Simulation summary

ScHf4Zr3 [Pmm2] | r2SCAN | DOS at the Fermi level (SOC included): 0.83 per eV per atom | cohesive energy E_c including the spin-orbit interaction: 5.59 eV per atom
La2W2Si2C [C2/m] | r2SCAN | DOS at the Fermi level (SOC included): 0.24 per eV per atom | cohesive energy E_c including the spin-orbit interaction: 6.19 eV per atom
Ag6AuS4 [Cm] | r2SCAN | DOS at the Fermi level (SOC included): 0.57 per eV per atom
Y5Ir2Sb [I4/mcm] | r2SCAN | DOS at the Fermi level (SOC included): 0.74 per eV per atom